Calculated properties

Li2MgAl (Fm-3m, No. 225) by r2SCAN → magnetic moment 0.00 μB/atom